Calculated properties

Calculations on one impact of a neutral 25 eV Ar atom on adsorbate-free α-Al2O3(0001) (incident along the normal, on a line that passes 0.74 Å from O 0.1 Å below the top and 1.36 Å from Al at the top, slab at 0 K, at the moment of the greatest force on the projectile) with r2SCAN molecular dynamics (remark: one trajectory, not a mean) yield a force experienced by the projectile of 28.1 eV/Å, a distance between the projectile and the nearest O atom of 1.71 Å and a projectile depth d below the host's uppermost atom (d < 0 above it) of -1.01 Å.

With r2SCAN molecular dynamics, we obtain for one impact of a neutral 25 eV F atom on single free-standing layer of hexagonal BN (incident along the normal, aimed at a point 0.1 Å from the highest B atom, on a line that passes 0.10 Å from B at the top and 1.38 Å from N at the top, slab at 0 K, at the moment of the greatest force on the projectile) (remark: one trajectory, not a mean) a force experienced by the projectile of 85.4 eV/Å, a distance between the projectile and the nearest B atom of 0.92 Å, a projectile depth d below the host's uppermost atom (d < 0 above it) of -0.91 Å and a kinetic energy (KE) of the impinging particle of 5.30 eV.

With r2SCAN molecular dynamics, we obtain for one impact of a neutral 50 eV Ar atom on α-quartz SiO2(0001) with 9.7 geminal silanols per nm² (incident along the normal, aimed at a point 0.1 Å from the highest Si atom, on a line that passes 1.36 Å from O at the top and 1.42 Å from O 0.2 Å below the top, slab at 0 K, at the moment of the greatest force on the projectile) (remark: one trajectory, not a mean) a force experienced by the projectile of 68.5 eV/Å, a distance between the projectile and the nearest Si atom of 1.41 Å and a projectile depth d below the host's uppermost atom (d < 0 above it) of -0.25 Å.

Calculations on one impact of a neutral 25 eV Cl atom on fluorinated monoclinic HfO2(-111) at a coverage of 18.3 F nm⁻² (θ = 0°, impact point 0.1 Å from the uppermost Hf atom, impact parameter 0.54 Å to an F at +1.8 Å and 0.10 Å to an Hf at 0 Å relative to the top, T_s = 0 K, at the instant of maximum projectile force) with r2SCAN molecular dynamics (remark: one trajectory, not a mean) yield a force experienced by the projectile of 26.3 eV/Å, a distance between the projectile and the nearest F atom of 1.32 Å, a projectile depth d below the host's uppermost atom (d < 0 above it) of -2.71 Å and a kinetic energy (KE) of the impinging particle of 12.21 eV.

Calculations on one impact of a neutral 25 eV Ar atom on bare Al(100) surface (normally incident on a substrate at 0 K, aimed 0.1 Å off the outermost aluminum atom, along a line 0.10 Å from top-layer aluminum and 1.90 Å from aluminum 2.1 Å beneath the top, when the projectile experiences its largest force) with r2SCAN molecular dynamics (remark: one trajectory, not a mean) yield a force experienced by the projectile of 40.3 eV/Å, a distance between the projectile and the nearest Al atom of 1.51 Å, a projectile depth d below the host's uppermost atom (d < 0 above it) of -1.30 Å and a kinetic energy (KE) of the impinging particle of 8.73 eV.